BaF7FeMn (C2/c) by r2SCAN+U -> Nv at 300 K 6.9e+20 per cm³, valence-band separation Ev1 − Ev2 within the VBM spin channel 0.00 eV, depth of the opposite-spin valence-band top below the VBM 2.12 eV
Mg3Ni5O8 (R-3m) by r2SCAN+U -> Nv at 300 K 4.1e+19 per cm³, valence-band separation Ev1 − Ev2 within the VBM spin channel 0.00 eV, depth of the opposite-spin valence-band top below the VBM 0.30 eV
AgC2NaO6 (R-3) by r2SCAN -> Nv at 300 K 7.4e+20 per cm³, valence-band separation Ev1 − Ev2 within the VBM spin channel 0.14 eV, depth of the opposite-spin valence-band top below the VBM 0.14 eV
Br7Fe2K2 (P-1) by r2SCAN+U+rVV10 -> Nv at 300 K 4.9e+20 per cm³, valence-band separation Ev1 − Ev2 within the VBM spin channel 0.13 eV, depth of the opposite-spin valence-band top below the VBM 0.44 eV
TlOsCl5 (P-1) by r2SCAN+rVV10 -> Nv at 300 K 2.2e+20 per cm³, valence-band separation Ev1 − Ev2 within the VBM spin channel 0.37 eV, depth of the opposite-spin valence-band top below the VBM 0.05 eV
Mn3OF5 (C2/m) by r2SCAN+U -> Nv at 300 K 2.8e+20 per cm³, valence-band separation Ev1 − Ev2 within the VBM spin channel 0.01 eV, depth of the opposite-spin valence-band top below the VBM 0.27 eV
BaNiS4U (P-1) by r2SCAN -> Nv at 300 K 1.2e+20 per cm³, valence-band separation Ev1 − Ev2 within the VBM spin channel 0.03 eV, depth of the opposite-spin valence-band top below the VBM 0.15 eV
AcCeO8Pa2 (I-4m2) by r2SCAN -> Nv at 300 K 1e+21 per cm³, valence-band separation Ev1 − Ev2 within the VBM spin channel 2.97 eV
CaCl6KV (P-31c) by r2SCAN+U+rVV10 -> Nv at 300 K 6.7e+20 per cm³, valence-band separation Ev1 − Ev2 within the VBM spin channel 0.00 eV, depth of the opposite-spin valence-band top below the VBM 1.02 eV
Ba3Ga2O8Y (C2/m) by r2SCAN -> Nv at 300 K 2.7e+20 per cm³, valence-band separation Ev1 − Ev2 within the VBM spin channel 0.00 eV, depth of the opposite-spin valence-band top below the VBM 0.01 eV
CrGeLi4O6 (C2) by r2SCAN+U -> Nv at 300 K 8.5e+19 per cm³, valence-band separation Ev1 − Ev2 within the VBM spin channel 0.19 eV, depth of the opposite-spin valence-band top below the VBM 0.82 eV
Ba5Fe4La2O15Sr (Cc) by r2SCAN+U -> Nv at 300 K 3.1e+20 per cm³, valence-band separation Ev1 − Ev2 within the VBM spin channel 0.00 eV, depth of the opposite-spin valence-band top below the VBM 0.04 eV
LaCrSnO6 (P-31c) by r2SCAN+U -> Nv at 300 K 4.7e+20 per cm³, valence-band separation Ev1 − Ev2 within the VBM spin channel 0.00 eV, depth of the opposite-spin valence-band top below the VBM 0.61 eV
Gd3(BO3)2F3 (C2/c) by r2SCAN -> Nv at 300 K 8e+20 per cm³, valence-band separation Ev1 − Ev2 within the VBM spin channel 0.02 eV, depth of the opposite-spin valence-band top below the VBM 0.02 eV
MnO3Y (P63cm) by r2SCAN+U -> Nv at 300 K 3.4e+20 per cm³, valence-band separation Ev1 − Ev2 within the VBM spin channel 0.00 eV, depth of the opposite-spin valence-band top below the VBM 0.47 eV
CsCeTe4 (P4/nbm) by r2SCAN+rVV10 -> Nv at 300 K 9.6e+19 per cm³, valence-band separation Ev1 − Ev2 within the VBM spin channel 0.00 eV, depth of the opposite-spin valence-band top below the VBM 0.03 eV